Simulation summary

Task: estimate the DFT-r2SCAN result for a (0001) film of Ti (about 12 Å thick).
Answer: work function 4.66 eV